DFT results

- 4H-SiC (space group P63mc), Al migration by the interstitial mechanism, path: the lowest for long-range travel within one plane, charge +1: hybrid DFT (HSE06) (remark: a rival form or path lies close; not checked against measurements) migration volume (positive if pressure raises the barrier) 0.8 Å^3, strain derivative of the migration barrier for biaxial strain in the (001) plane (tensile positive) -147 meV/%, lower limit over orientations of the slope of hopping barrier versus tensile strain, uniaxial loading along [100] -156 meV/%, (∂E_m/∂ε)_max over orientations, uniaxial stress along [100], tension positive 72 meV/%